Computed values

(101)-oriented Mg3Sb2 surface (P4_2/nmc, #137) by r²SCAN → surface energy 0.41 J/m2